Simulation summary

| formula | case | theory | remark | result |
|---|---|---|---|---|
| decomposition of AlH2(CH3O)* to AlH2* + CH3O* on D0₂₃-structured (I4/mmm) ZrAl3(110) with Al termination | - | r²SCAN+rVV10//rev-vdW-DF2 | the same calculation in rev-vdW-DF2 missed its lab check | barrier height from the adsorbed reactant to the transition state 0.78 eV; transition-state energy relative to the gas-phase reactant -2.00 eV |
| reaction cyclo[CH2CH2CH2CHCH2CH2CHCH]* → cod* + H* on Al/Cu-terminated θ-CuAl2(101) | cod: 1,5-cyclooctadiene | RPBE//rev-vdW-DF2 | the barrier may be too low, as DFT didn't follow the whole path | barrier height from the adsorbed reactant to the transition state 1.34 eV |
| antiferrodistortive SrTiO3 | point defect Ru_Ti, spin magnetic moments of 1 and 0 μB in charge states -1 and -2, respectively | DD-r²SCAN | the carrier changes its orbital on the way; depends on the cell's size; may include a distortion of the host itself; from an extrapolated curve; such barriers missed their lab check, and real ones can be far lower | classical hole trapping barrier from configuration-coordinate potential energy curves, defect charge -2 before capture 2.26 eV |
| a 6-atom Pd cluster on β-Si3N4(10-10) with 4.5 NH2 and 4.5 NH per nm² | unreacted with the surface | HSE06+D3(BJ)//r²SCAN+rVV10 | the same calculation in r2SCAN+rVV10 missed its lab check; an atom lies within the surface; a lower flat form between the capping groups may have been missed; the program warned about an electronic state; the flat form isn't level | flat-lying to heaped or upright conversion energy -1.16 eV |